sphene (calcium titanium silicate) (space group No. 15), N substitutional on O, on the 8f position with (x, y, z) = (0.1, 0.21, 0.62); HSE06 (remark: further charges may be stable); transition level above valence band (+3/+2): 1.17 eV; transition level below conduction band (+3/+2): 3.52 eV; transition level above valence band (+2/+1): 2.11 eV; transition level below conduction band (+2/+1): 2.57 eV; transition level above valence band (+1/-1): 2.17 eV; transition level below conduction band (+1/-1): 2.52 eV
orthorhombic CaZrO3 (space group Pnma), Ca vacancy; HSE06 (remark: further charges may be stable); transition level above valence band (+4/+3): 0.27 eV; transition level below conduction band (+4/+3): 5.39 eV; transition level above valence band (+3/+2): 0.66 eV; transition level below conduction band (+3/+2): 5.00 eV; transition level above valence band (+2/-2): 1.30 eV; transition level below conduction band (+2/-2): 4.36 eV
double perovskite strontium magnesium molybdate (space group No. 87), Mo vacancy; DD-RSH-CAM (remark: further charges may be stable); transition level above valence band (+4/+3): 1.67 eV; transition level below conduction band (+4/+3): 2.96 eV; transition level above valence band (+3/+2): 1.75 eV; transition level below conduction band (+3/+2): 2.88 eV; transition level above valence band (+2/-2): 2.92 eV; transition level below conduction band (+2/-2): 1.72 eV
BaAgP3O9 (space group No. 19), interstitial H atom; r2SCAN with HSE06 band edges; transition level above valence band (+1/-1): 3.09 eV; transition level below conduction band (+1/-1): 2.03 eV